Within HSE06 hybrid DFT, Rb2KGaBr4 (space group P2/m) is found to have a computed E_g (direct) of 4.32 eV and a bandgap calculated with spin–orbit coupling (SOC) of 4.16 eV.

Within HSE06 hybrid DFT, C15H12Br2O (space group Cc) is found to have a computed E_g (direct) of 3.88 eV and a bandgap calculated with spin–orbit coupling (SOC) of 3.85 eV.